DFT results

*CH3C(O)NCH2 → *CH3C(O)NCH + *H over Ru(10-15) was studied in RPBE//rev-vdW-DF2, where its forward activation barrier from the adsorbed reactant equals 0.72 eV and its apparent activation energy relative to the gas-phase reactant equals -1.38 eV.
Within r2SCAN+rVV10//rev-vdW-DF2, the reaction BH* → B* + H* on Mo(321) (remark: the same calculation in rev-vdW-DF2 missed its lab check) is found to have a forward activation barrier from the adsorbed reactant of 0.36 eV.